r2SCAN ΔSCF on r2SCAN+rVV10 geometries run on clean GaAs(110), surface Ga atom (bonded to 2 As, and to F of the adsorbate; 0.3 Å below the adsorbate-free surface's top heavy atom) beside reacted NF3 (split into FN (on As and Ga) and 2 × F (on Ga)), at a coverage of 0.74/nm² (remark: its lab check passed, but had no case like this; other products may be lower) finished: Ga 2p3/2 core-level shift with respect to the substrate line = 0.38 eV, ΔBE_initial(Ga 2p3/2) vs. substrate peak = -0.13 eV, final-state contribution to the Ga 2p3/2 core-level shift relative to the substrate peak = 0.51 eV
HISS run on interstitial molecular N2 in amorphous gallium zinc oxide (Ga:Zn = 5:1), relative to N2 gas with E_F at the conduction band minimum, for a void-adjacent site whose q = 0 configuration is molecular N2 with neither N metal-bound (remark: a learned potential made the glass; not checked against measurements; without dispersion; one site in one model) finished: formation energy in charge state 0 = 1.49 eV
RPBE on rescaled r2SCAN geometries run on an extra N atom in amorphous Ta75Si25, mean over cells, most stable site half filled in equilibrium with ideal N2 gas (remark: not checked against measurements; the glass itself settled at a site, which makes this unsure; a most stable site has a host atom moved to another place, and a lower one may have been missed; a learned potential made the glass) finished: log₁₀ P (gas pressure P in bar) at 25 °C = -71.7, log₁₀ P (gas pressure P in bar) at 100 °C = -55.4, log₁₀ P (gas pressure P in bar) at 400 °C = -26.7
r2SCAN with semicore states run on amorphous In-Zn mixed oxide with a molar In-to-Zn ratio of 1:2, O atom (bonded to 3 In and 1 Zn at 1.94 to 2.47 Å), quenched, defect-free, sample ID 7 (remark: such values missed their lab check; a learned potential made the glass) finished: ¹⁷O NMR quadrupolar coupling parameter C_Q = 2.82 MHz
DFT-HSE06 run on an N dangling bond (backed by two Si) near the interface of nitrided SiO2 on Si(001), 1.9 Å into the amorphous SiO2 from interface 2, total charge 0, reaction: N• + H2 → N-H + H (remark: one path at one site in one model; not checked against measurements) finished: E(separated products) − E(separated reactants) = -0.64 eV
ωB97M-V//r2SCAN+rVV10 run on ZrCl4 adsorbed on amorphous Si3N4 with 4.3 F and 4.3 NH per nm², coverage 0.86 per nm², intact (remark: not checked against measurements; one small patch, and a learned potential made the glass; the surface is metastable, as it has a lower form) finished: adsorption energy E_ads (negative = exothermic) = -1.07 eV
DFT-r2SCAN run on amorphous Ga-Zn mixed oxide with a molar Ga-to-Zn ratio of 2:1, O atom (bonded to 4 Ga; to 3 Ga without the defect; 3.19 Å from the defect) at an O vacancy (charge 0; the missing O was bonded to 3 Ga; nearest metals Ga at 1.6 Å, Ga at 1.7 Å, Zn at 3.4 Å, Zn at 3.4 Å and Ga at 3.5 Å) (remark: not checked against measurements; a learned potential made the glass; includes a lasting rearrangement of the glass; with the core hole its sign may differ) finished: ΔE_B(O 1s, initial state) with respect to the pristine-film O average = 0.27 eV, initial-state chemical shift of the O 1s XPS binding energy from the same atom's defect-free value = 0.26 eV
RPBE at r2SCAN's lattice run on BN (space group F-43m), C on B's site, charge +1, Td symmetry finished: average C–N bond length over 4 bonds to the defect C = 1.508 Å
DFT-HSE06 run on rutile GeO2 (space group P42/mnm), Al on Ge's site next to N on O's site, charge +1, spin 1/2, about C1 symmetry (remark: this charge is never the stable one) finished: sum of Al atomic spin populations = 0.00 electrons, sum of Ge atomic spin populations = 0.01 electrons, sum of N atomic spin populations = 0.79 electrons, sum of O atomic spin populations = 0.20 electrons
RPBE//rev-vdW-DF2 run on Al(C2H5) at Al-terminated ZrAl3(110) (D0₂₃ phase) (remark: the same calculation in rev-vdW-DF2 missed its lab check) finished: reaction energy of formation from solid aluminum, gaseous CH4 and gaseous H2 = 1.27 eV
DD-r2SCAN run on cubic Y2O3 (space group Ia-3, No. 206), yttrium-site vacancy complexed with an aluminum substitutional on yttrium, ground-state configuration in each charge state (remark: not checked against measurements) finished: relaxation volume at charge -3, Fermi level at the top of the valence band = 4.6 Å^3, defect relaxation volume in charge state -3 at E_F = E_CBM = -9.5 Å^3, min. slope of formation energy vs. (001) biaxial tensile strain across orientational variants of the defect, q = -3, E_F = VBM = -132 meV/%, biaxial strain coefficient of the defect formation energy ((001) plane, tensile positive), highest value over all orientations, charge state -3, Fermi energy at the valence-band edge = 18 meV/%, strain sensitivity of the defect formation energy under [110] uniaxial tensile stress, signed minimum over orientations (q = -3, Fermi level at VBM) = -138 meV/%, upper limit over orientations of the formation energy vs. tensile strain slope, uniaxial stress along [110], charge -3, Fermi energy at the valence band edge = 98 meV/%
DFT-PBEsol run on diffusion of the pair of substitutional P and a vacancy on Si sites along the (114)[1-10] symmetric tilt grain boundary in C11b MoSi2 (remark: not checked against measurements) finished: segregation energy referenced to the identical defect in bulk MoSi2 (negative values favor segregation) = -2.09 eV
DFT-PBEsol run on intergranular diffusion of O along the Σ9 (114)[1-10] symmetric tilt boundary in fcc Au (remark: the same calculation in r2SCAN missed its lab check) finished: Q ∥ [1-10] (incl. any defect formation) = 0.24 eV, Q ∥ [22-1] (incl. any defect formation) = 0.78 eV, activation energy difference relative to bulk diffusion, along the easiest direction = -0.39 eV, lowest grain-boundary diffusion activation energy relative to bulk, including the segregation energy = -0.93 eV
DFT-r2SCAN run on amorphous In-Ga mixed oxide with a molar In-to-Ga ratio of 1:2, O atom (bonded to 2 Ga; to 3 Ga without the defect; 2.77 Å from the defect) at an O vacancy with one H 3.4 Å away (charge +1; as H on metal; the missing O was bonded to 1 In and 3 Ga; the metals nearest to the vacant site are Ga at 1.8 Å, Ga at 2.0 Å, Ga at 2.2 Å, In at 2.7 Å and Ga at 3.3 Å) (remark: such values missed their lab check; a learned potential made the glass) finished: ¹⁷O NMR quadrupolar coupling parameter C_Q = 4.40 MHz, asymmetry parameter η of the electric field gradient tensor = 0.62
DFT-r2SCAN run on Mo3Si (space group Pm-3n, No. 223), B bound to the Si vacancy, nearest neighbors of B: 12 Mo finished: shortest B-Mo interatomic distance = 2.69 Å, B–vacancy distance (vacancy on the nearest ideal Si site) = 0.00 Å
RPBE-D3(0) on r2SCAN+rVV10 geometries run on one phosphorus atom on free-standing monolayer hexagonal BN with a B monovacancy whose 3 surrounding atoms are replaced by O (remark: r2SCAN+rVV10 missed the one such barrier measured; bonds of the sheet break open; partly strain, at r2SCAN+rVV10's lattice constant) finished: saddle-point energy for passage through the sheet relative to the isolated atom = 1.95 eV, ΔE_TS (permeation, pristine-sheet adatom reference) = 2.09 eV
transition-state theory on HSE06-D3(BJ)//r2SCAN+rVV10 run on hydroxylated hexagonal La2O3(0001) at a coverage of 10.0 OH per nm², reaction O-H* + O-Zr(C5H5)(NMe2)2* → (O)2Zr(C5H5)(NMe2)* + HNMe2 (later ligand exchange; following O-H* + ZrCp(NMe2)3 → O-Zr(C5H5)(NMe2)2* + HNMe2; the grafted Zr is bonded to one O and one OH of the surface), cell cross-section 1.20 nm² parallel to the surface (remark: r2SCAN+rVV10 missed its lab check on barriers; may be largely strain; other bonds change too; the products lie above the transition state) finished: log10 of the rate constant in s⁻¹ from the start of the path at 100 °C = 10.3, log10 of the rate constant in s⁻¹ from the start of the path at 200 °C = 10.8, log10 of the rate constant in s⁻¹ from the start of the path at 300 °C = 11.2, log10 of the rate constant in s⁻¹ from the start of the path at 400 °C = 11.5
B3LYP-D4/C-PCM run on first intermediate in the aqueous cleavage of the Si-N bond of Si(OSiH3)2(NH2)-NHSiH3 (a cluster model of silicon oxynitride) by water (helped by NH3), 3 further explicit waters, etchant at 1 mol/L, associative path; at this point: adduct finished: distance between the central Si and the leaving N = 1.742 Å
DFT-r2SCAN run on amorphous In-Ga-Zn oxide (In:Ga:Zn = 5:1:6), Zn atom (bonded to 4 O; 3.37 Å from the defect) at an O vacancy with one H 2.6 Å away (charge -1; as H on metal; the missing O was bonded to 2 In and 2 Zn; the metals nearest to the vacant site are In at 1.6 Å, In at 1.9 Å, Zn at 2.6 Å, Zn at 2.7 Å and Zn at 2.9 Å) (remark: not checked against measurements; a learned potential made the glass; it may ionize in a larger cell; metals trap two of the electrons, and in HSE06 such forms are almost never as stable as charge +1; without the cell's charged background, about 0.2 eV higher per unit of positive charge; with the core hole its sign may differ) finished: ΔE_B(Zn 1s, initial state) with respect to the pristine-film Zn average = -0.27 eV, initial-state chemical shift of the Zn 1s XPS binding energy from the same atom's defect-free value = -0.24 eV
DFT-r2SCAN run on amorphous Ga-Zn mixed oxide with a molar Ga-to-Zn ratio of 1:1, Ga atom (bonded to 4 O; 2.89 Å from the defect) at an O vacancy (charge +2; the missing O was bonded to 2 Ga and 1 Zn; nearest metals Zn at 2.5 Å, Ga at 2.9 Å, Ga at 2.9 Å, Zn at 2.9 Å and Ga at 3.1 Å) (remark: not checked against measurements; a learned potential made the glass; includes a lasting rearrangement of the glass; without the cell's charged background, about 0.2 eV higher per unit of positive charge; with the core hole its sign may differ) finished: ΔE_B(Ga 1s, initial state) with respect to the pristine-film Ga average = 0.20 eV, initial-state chemical shift of the Ga 1s XPS binding energy from the same atom's defect-free value = 0.06 eV
HSE06-D3(BJ)//r2SCAN+rVV10 run on (111)-oriented SrF2 surface, reaction Sr(NMe2)* + F* → Sr vacancy + SrF(NMe2)(g) at a top Sr atom (originally bonded to 7 F), simulation cell with a 1.29 nm² cross-section parallel to the surface (remark: not checked against measurements) finished: E_des of the etch product = 6.19 eV
r2SCAN on r2SCAN+rVV10 geometries run on α-cristobalite SiO2(101) slab with single (Q3) silanols at a coverage of 4.9 nm⁻², O atom (in HIOSb; bonded to H and Sb; accepting an H bond from O, donating an H bond to O) of the adsorbed product of the step O-SbI2* + H2O → O-SbI(OH)* + HI (earlier: SbI3 binds at O-H and loses I as HI), at a coverage of 0.61/nm² (remark: the product may have lower forms) finished: ground-state Bader charge of O = -1.30 e
RPBE ΔSCF on r2SCAN+rVV10 geometries run on clean TiN(100), surface Ti atom (bonded to 5 N, and to Cl and Ti of the adsorbate; level with the adsorbate-free surface's top heavy atom) beside the adsorbed product of the step TiCl4 → TiCl3* + Cl*, at a coverage of 0.86/nm² (remark: its lab check passed, but had no case like this; not fully relaxed in its magnetic state; its calibration, in a metal, may not carry over; the product may have lower forms) finished: Ti 2p3/2 binding energy (referenced to the Fermi level, calibrated to one measured line) = 454.67 eV
DFT-HSE06 run on 4H-SiC, scandium substitutional on silicon complexed with a carbon antisite on the silicon site, 4H polytype, charge 0, spin 1/2, on the hexagonal site of Si and the quasi-cubic site of Si, about Cs symmetry, nucleus: C with 3 C at 1.41 to 1.55 Å, part of the defect, 2.74 Å from the atom with the most spin finished: smallest-magnitude principal value of the ¹³C hyperfine tensor = 4.20 MHz, intermediate-magnitude principal value of the ¹³C hyperfine tensor = 10.2 MHz, largest-magnitude principal component of the carbon-13 HFC tensor = 10.7 MHz, core-polarization contribution to the ¹³C isotropic hyperfine coupling constant = 3.89 MHz